DFT results

1. AuInS$_{2}$ [I-42m, #121]: r²SCAN+rVV10 ⟨V$_{Bader}$⟩(Au) 26.7 Å3, ⟨V$_{Bader}$⟩(In) 17.3 Å3, ⟨V$_{Bader}$⟩(S) 28.4 Å3
2. SbF3 [P4/nmm]: r²SCAN+rVV10 ⟨V$_{Bader}$⟩(Sb) 19.2 Å3, ⟨V$_{Bader}$⟩(F) 16.7 Å3
3. Zr$_{2}$Zn [I4/mmm, #139]: r²SCAN ⟨V$_{Bader}$⟩(Zr) 19.1 Å3, ⟨V$_{Bader}$⟩(Zn) 21.6 Å3
4. Au$_{2}$F$_{5}$ [C2/c, #15]: r²SCAN ⟨V$_{Bader}$⟩(Au) 18.3 Å3, ⟨V$_{Bader}$⟩(F) 14.1 Å3
5. Zr4Cu3Au [Pmm2]: r²SCAN ⟨V$_{Bader}$⟩(Zr) 16.3 Å3, ⟨V$_{Bader}$⟩(Cu) 18.6 Å3, ⟨V$_{Bader}$⟩(Au) 24.6 Å3
6. Cr$_{2}$SnTe$_{4}$ [Fd-3m, #227]: r²SCAN+rVV10 ⟨V$_{Bader}$⟩(Cr) 13.1 Å3, ⟨V$_{Bader}$⟩(Sn) 31.0 Å3, ⟨V$_{Bader}$⟩(Te) 37.9 Å3
7. La$_{2}$Ag$_{3}$ [I4/mmm, #139]: r²SCAN ⟨V$_{Bader}$⟩(La) 24.2 Å3, ⟨V$_{Bader}$⟩(Ag) 26.4 Å3
8. Tl2TiO3 [Pnma]: r²SCAN ⟨V$_{Bader}$⟩(Tl) 31.1 Å3, ⟨V$_{Bader}$⟩(Ti) 7.8 Å3, ⟨V$_{Bader}$⟩(O) 15.3 Å3
9. Sr$_{2}$NiPd$_{3}$Sb$_{4}$ [P-4m2, #115]: r²SCAN ⟨V$_{Bader}$⟩(Sr) 19.4 Å3, ⟨V$_{Bader}$⟩(Ni) 17.0 Å3, ⟨V$_{Bader}$⟩(Pd) 22.5 Å3, ⟨V$_{Bader}$⟩(Sb) 26.4 Å3
10. PtBe$_{12}$ [I4/mmm, #139]: r²SCAN ⟨V$_{Bader}$⟩(Pt) 24.5 Å3, ⟨V$_{Bader}$⟩(Be) 3.1 Å3
11. ErSI [Pmmn, #59]: r²SCAN+rVV10 ⟨V$_{Bader}$⟩(Er) 15.2 Å3, ⟨V$_{Bader}$⟩(S) 31.5 Å3, ⟨V$_{Bader}$⟩(I) 52.1 Å3
12. LaTiIr$_{2}$Ga [I-4m2, #119]: r²SCAN ⟨V$_{Bader}$⟩(La) 20.6 Å3, ⟨V$_{Bader}$⟩(Ti) 10.6 Å3, ⟨V$_{Bader}$⟩(Ir) 25.4 Å3, ⟨V$_{Bader}$⟩(Ga) 14.7 Å3
13. Y4AgGa12 [Im-3m]: r²SCAN ⟨V$_{Bader}$⟩(Y) 15.9 Å3, ⟨V$_{Bader}$⟩(Ag) 21.2 Å3, ⟨V$_{Bader}$⟩(Ga) 19.8 Å3
14. Fr$_{2}$YAgCl$_{6}$ [Fm-3m, #225]: r²SCAN+rVV10 ⟨V$_{Bader}$⟩(Fr) 41.7 Å3, ⟨V$_{Bader}$⟩(Ag) 18.7 Å3, ⟨V$_{Bader}$⟩(Y) 13.7 Å3, ⟨V$_{Bader}$⟩(Cl) 31.4 Å3
15. Li$_{3}$NiIn$_{2}$O$_{6}$ [C2/m, #12]: r²SCAN+U ⟨V$_{Bader}$⟩(Li) 3.1 Å3, ⟨V$_{Bader}$⟩(Ni) 7.7 Å3, ⟨V$_{Bader}$⟩(In) 11.3 Å3, ⟨V$_{Bader}$⟩(O) 13.5 Å3
16. Sc12Fe6Sb [Im-3]: r²SCAN ⟨V$_{Bader}$⟩(Sc) 14.6 Å3, ⟨V$_{Bader}$⟩(Fe) 25.9 Å3, ⟨V$_{Bader}$⟩(Sb) 41.8 Å3